Computed values

bare alpha-Al2O3 (0001), N atom (bonded to 2 C and Al, and to Al of the surface; one of 3 alike) of intact adsorbed Al(NMe2)3, coverage = 0.73/nm2 by PBEsol ΔSCF on r2SCAN+rVV10 geometries (remark: not checked against measurements; partly dissociated, with a bond stretched by over 18%) → N 1s core-level shift (CLS) with respect to nitrogen bonded to 2 C and one Al in the free tris(dimethylamido)aluminium molecule 0.39 eV
SiO2 film on Si3N4, N atom (bonded to 1 H at 1.01 Å, 1 P at 1.70 Å and 1 Si at 1.73 Å; bonded to the added P; 0.5 Å into the amorphous Si3N4 from the interface) at a Si dangling bond (backed by three N) with P in place of the Si (charge 0; 2.1 Å into the amorphous Si3N4 from the interface) in a stack by PBEsol ΔSCF on HSE06 geometries (remark: atoms' shifts narrowly missed their lab check; one small model of the interface) → ΔBE(N 1s) vs. the interior mean of defect-free amorphous Si3N4 1.03 eV, N 1s binding energy shift due to initial-state effects, relative to the line averaged over the interior of the amorphous Si3N4 before the defect is introduced 0.63 eV, final-state term in ΔEB(N 1s), taking the interior mean of the defect-free amorphous Si3N4 as zero 0.40 eV